wolframite-type MgWO4 (space group P2/c), temperature: 300, mass of: Mg, mass: 65.4 by Boltzmann equation in r2SCAN+U, with Mg's mass set to 65.4 → average lattice thermal conductivity at 300 K (BTE, r2SCAN+U) with the atomic mass of one element changed 7.30 W/(m·K), maximum directional κ_lat at T = 300 K from the phonon BTE with r²SCAN+U force constants and an artificial mass for one element 10.04 W/(m·K), κ_lat along the lowest-conductivity axis (T = 300 K, BTE, r²SCAN+U, mass of one atomic species changed) 5.11 W/(m·K), κL,max/κL,min at 300 K with the mass of one element modified (r²SCAN+U, BTE) 1.97, average isotopically pure lattice thermal conductivity at 300 K (BTE, r2SCAN+U, atomic mass of one element modified) 7.38 W/(m·K), r2SCAN+U BTE mode-averaged phonon linewidth normalized by frequency at 300 K with mass substitution on one element 1.60 %
Bi3AsTe6 (space group R3m) by HSE06 → theoretical direct gap Eg^dir 0.85 eV, theoretical band gap including spin-orbit coupling 0.14 eV, ρ 7.10 g/cc, formation energy ΔEcp relative to the most competing phases 30 meV atom⁻¹
chalcopyrite NaPN2 (space group I-42d), temperature: 300, grain: 20, mass of: Na, mass: 6.9 by Boltzmann equation in r2SCAN, with Na's mass set to 6.9 → off-diagonal share of the phonon thermal conductivity at 300 K from r2SCAN Boltzmann transport with one atomic species assigned a different mass 1.36 %, four-phonon contribution to the total scattering rate of heat-carrying phonons at 300 K with one element's mass modified (BTE, r2SCAN) 7.8 %, mean free path above which phonons carry half of the heat at 300 K (Boltzmann transport equation, r²SCAN, altered mass for one element) 70.4 nm, BTE-calculated LTC along the a axis at 300 K using r2SCAN with one element assigned a different mass 30.59 W/(m·K), b-direction κph at 300 K from the Peierls–Boltzmann equation at the r²SCAN level, with one element assigned a different atomic mass 30.59 W/(m·K), phonon thermal conductivity in the c direction at 300 K from the BTE with r2SCAN force constants and one element assigned a different mass 25.95 W/(m·K)
(10-14)-oriented La2InTe surface (space group R-3m) by r2SCAN → surface energy per unit area 0.51 J m-2